DFT results

Within PBEsol+SOC, HfNbGe<sub>2</sub> [P-6m2] (under 5 GPa) is found to have a calculated band gap of 0.00 eV.
Within HSE06 hybrid DFT, Cs<sub>2</sub>TiClBr<sub>5</sub> [I4mm] (same cell size and shape as Cs<sub>2</sub>HfClBr<sub>5</sub>) is found to have a calculated band gap of 2.86 eV.
Within r²SCAN+rVV10, Ta2Sn3S6Se4 [P3m1] (at 0.5 GPa) is found to have a calculated band gap of 0.00 eV.
Within r2SCAN meta-GGA, SrCd<sub>2</sub>H<sub>6</sub> [C2/m] is found to have a calculated band gap of 1.73 eV.
cubic perovskite CsCdF3 [Pm-3m] was studied in r2SCAN meta-GGA, where its calculated band gap equals 4.08 eV.
COTe [R3m] (under 1 GPa) was studied in HLE17, where its calculated band gap equals 2.99 eV.
Within r2SCAN meta-GGA, InGa<sub>2</sub>Al<sub>3</sub>N<sub>6</sub> [P3m1] is found to have a calculated band gap of 1.73 eV.
Within HSE06 hybrid DFT, WSn<sub>2</sub>S<sub>4</sub>Se<sub>2</sub> [C2/m] is found to have a calculated band gap of 0.00 eV.